Calculated properties

Task: estimate the r2SCAN+U result for BaMo(AsO4)2 (space group P-3).
Answer: me* (DOS) 14 m0, conduction-band effective DOS at 300 K 1.4e+21 cm⁻³, splitting between the lowest CB and the next like-spin CB 1.10 eV, valence-band hole effective mass 9.1 m0, density of states effective mass of holes 13 m0 and hole effective density of states (Nv) at 300 K 1.2e+21 cm⁻³

Task: estimate the r2SCAN+rVV10 result for C16H14F3N5O (space group P2_1).
Answer: effective mass of electrons 48.00 m0

Task: estimate the r2SCAN+U result for U2ScBa3O9 (space group Cm).
Answer: net magnetization 0.20 μB per atom

Q: What does HSE give for CaMn3Cl8 (space group R-3m)?
A: The calculated Eg is 4.92 eV.

Q: What does r2SCAN+rVV10 give for CsHgPuS3 (space group Cmcm)?
A: The hole effective mass along [001] is 1.3 m0 and the a-axis hole mass mh,a is 4.8 m0.

Task: estimate the r²SCAN result for Au5AgCu4 (space group P4/mmm).
Answer: calculated Eg 0.00 eV

Task: estimate the r²SCAN result for PbPd2Sm2 (space group P4/mbm).
Answer: real part of the relative permittivity at 633 nm 1.1 and dielectric loss factor ε″ at 633 nm wavelength 16

Task: estimate the r2SCAN+rVV10 result for Ag2PdBr8 (space group C2/m).
Answer: avg. Bader vol. (Ag) 20.0 Å3, avg. Bader vol. (Pd) 14.2 Å3 and avg. Bader vol. (Br) 34.0 Å3

Q: What does r²SCAN give for AlCo4Fe2Si (space group R-3m)?
A: The log-log slope of magnetic moment versus volume is 0.30 and the bulk modulus −V(∂P/∂V) is 219 GPa.

Task: estimate the HSE result for Re2Cs3NCl10 (space group I4/mmm).
Answer: largest magnitude of the magnetisation integrated over one Re-centred atomic sphere 0.85 μB and largest magnitude of the magnetisation integrated over one N-centred atomic sphere 0.37 μB

Q: What does r²SCAN give for Fe2CuAl (space group F-43m)?
A: The volume is 12.2 Å3/atom.

Task: estimate the r²SCAN result for cobalt monosilicide (space group P2_1/c).
Answer: elastic stiffness C44 145 GPa, elastic stiffness C55 123 GPa, elastic stiffness C66 162 GPa, elastic stiffness C15 6.7 GPa, elastic stiffness C25 1.6 GPa and elastic stiffness C35 -24.6 GPa

Q: What does r²SCAN give for In4Sr (space group I4/mmm)?
A: The number of electrons in occupied 5s states per In atom is 1.1, the normalized first moment of the occupied In 5s projected density of states about EF is -5.90 eV, the number of electrons in occupied 5p states per In atom is 2.3 and the normalized first moment of the occupied In 5p projected density of states about EF is -3.10 eV.

Q: What does r²SCAN give for IrBa4 (space group Fdd2)?
A: The net magnetization is 0.14 μB per atom.

Q: What does r2SCAN+U give for MnSr4F10 (space group I4/m)?
A: The site-resolved magnetic moment (Mn) is 4.48 μB.

Q: What does r²SCAN give for KSbF6 (space group Ia-3)?
A: The shortest Sb–F bond length is 1.89 Å and the shortest K–F bond length is 2.66 Å.

Q: What does r2SCAN+rVV10 shifted to the HSE06 gap give for K2AgCdBr5 (space group Cmc21)?
A: The E_onset (direct absorption, α = 1/μm) is 3.77 eV, the calculated optical absorption onset relative to Eg is 0.35 eV, the E_onset (direct absorption, α = 10/μm) is 4.83 eV, the direct contribution to the absorption coefficient at 589 nm is 0.00 per μm and the ideal solar cell efficiency for a 0.5 μm thick absorber with direct absorption only is 0.6 %.

Q: What does r²SCAN give for SnZnAsP (space group I2_12_12_1)?
A: The energy above the hull (EAH) is 5 meV per atom, the atomization energy per atom is 3.01 eV/atom, the theoretical density is 5.04 g/cm3 and the formation energy per atom including spin-orbit coupling is -0.261 eV/atom.

Q: What does r²SCAN give for AlAu4La (space group Cmmm) (remark: metallic, and in good metals electrons carry most of the heat)?
A: The B/G is 3.23, the longitudinal sound velocity is 3.57 km/s, the speed of sound (transverse waves) is 1.67 km/s, the average speed of sound is 1.88 km/s, the Debye temperature θD is 205 K and the κ_min is 0.51 W/mK.

Task: estimate the r2SCAN+U result for RhCoLiF6 (space group P4_2nm).
Answer: hole effective mass along [001] 40 m0

Task: estimate the r2SCAN+rVV10 result for AlBi2Se2BrCl4 (space group P-1).
Answer: effective mass of electrons 0.28 m0

Task: estimate the r²SCAN result for sodium hyperoxide (space group Pbca).
Answer: effective mass of electrons 2.60 m0

Task: estimate the r2SCAN+U result for Bi2MgMnO6 (space group R3).
Answer: mean Mn spin magnetic moment including the spin polarization it induces 3 μB

Task: estimate the r2SCAN with spin–orbit coupling result for PtCoFe2N (space group P4/mmm).
Answer: Pt orbital moment for magnetization along the a axis 0.127 μB and N orbital moment for magnetization along the a axis 0.003 μB